According to PBEsol ΔSCF on r2SCAN+rVV10 geometries, an S atom (in SH; bonded to H, and to Si of the surface) of reacted H2S (split into SH (on Si) and H (on Si)) on Si(111)-2×2 with adatoms plus rest atoms, clean (surface coverage 0.65 nm⁻²) (remark: not checked against measurements; the real surface's full reconstruction is left out; other products may be lower) has a core-level S 2p3/2 binding-energy shift (relative to S bonded to 2 H in gaseous H2S) of -2.98 eV.